Simulation summary

## orthorhombic UPm2O6 (space group Immm, #71)
r2SCAN results
electron m* (∥ a): 1.4 m_0
electron effective mass me* along the b direction: 34 m_0

## monoclinic C18H16N6 (space group P21/c, #14)
r2SCAN+rVV10 results
me* at 18° from the (100) plane normal: 5.0 m_0
electron effective mass at 18° from the c axis: 8.2 m_0
electron effective mass me* along the b direction: 45 m_0

## tetragonal IrK4O5 (space group I4, #79)
r2SCAN results
conduction-band effective mass parallel to the ab plane: 15 m_0
effective mass of electrons along the crystallographic c axis: 0.68 m_0

## monoclinic C8H16N6S2 (space group C2/c, #15)
r2SCAN+rVV10 results
electron m* (∥ a): 1.3 m_0
electron effective mass me* along the b direction: 2.0 m_0